First-principles data

[PBE+U] Eu₂IrIn₈ (space group P4/mmm): a-axis lattice constant = 4.752 Å, c-axis lattice parameter = 12.53 Å